First-principles data

hexagonal ZrN (space group #189) by r²SCAN -> length of lattice vector a 5.474 Å, cell parameter along the c axis 3.049 Å, density 6.626 g cm⁻³, average nearest-neighbor distance 2.219 Å [observed: ZrN (phase not stated): density 7.09 g/cm³ (cubic)]
tetragonal Hf<sub>2</sub>Zr<sub>2</sub>O (space group #123) by r²SCAN -> length of lattice vector a 4.559 Å, cell parameter along the c axis 4.451 Å, density 9.971 g cm⁻³, average nearest-neighbor distance 2.439 Å
B2 RhAl (space group #221), biaxial ε<sub>∥</sub> = +1%, (111) plane by r²SCAN -> length of lattice vector a 2.991 Å, density 8.063 g cm⁻³, average nearest-neighbor distance 2.561 Å, shortest Al nearest-neighbour distance 2.561 Å, first-shell Al bond distance (max.) 2.600 Å, out-of-plane strain ε<sub>⊥</sub> for the (111) orientation -0.684 % [observed: unstrained RhAl (CsCl type, Pm-3m): a = 2.986 Å; unstrained RhAl (Pm-3m): density 8.1 g/cm³ (X-ray)]
rhombohedral GeSi<sub>8</sub>C (space group #160), pressure: 16 GPa by r²SCAN -> length of lattice vector a 3.557 Å, cell parameter along the c axis 44.48 Å, density 3.160 g cm⁻³, average nearest-neighbor distance 2.144 Å, shortest C nearest-neighbour distance 1.868 Å, first-shell C bond distance (max.) 1.868 Å
ZrP2O6F2 (space group P-3m1), +1% biaxial strain in the (0001) plane by r2SCAN+D3(BJ) -> length of lattice vector a 5.515 Å, density 3.186 g cm⁻³, average nearest-neighbor distance 1.569 Å, shortest O nearest-neighbour distance 1.511 Å, first-shell O bond distance (max.) 1.511 Å
AlSiCN (space group P3m1), -2.4% biaxial strain in the (0001) plane by r²SCAN -> length of lattice vector a 3.017 Å, cell parameter along the c axis 5.064 Å, density 3.374 g cm⁻³, average nearest-neighbor distance 1.829 Å, shortest C nearest-neighbour distance 1.837 Å, first-shell C bond distance (max.) 1.992 Å
hexagonal Zr<sub>3</sub>Co<sub>2</sub>In<sub>3</sub> (space group #189) by r²SCAN -> length of lattice vector a 7.258 Å, cell parameter along the c axis 3.297 Å, density 8.127 g cm⁻³, average nearest-neighbor distance 2.766 Å
LaSnSbO6 (space group P312) by r²SCAN -> length of lattice vector a 5.343 Å, cell parameter along the c axis 5.207 Å, density 6.131 g cm⁻³, average nearest-neighbor distance 2.054 Å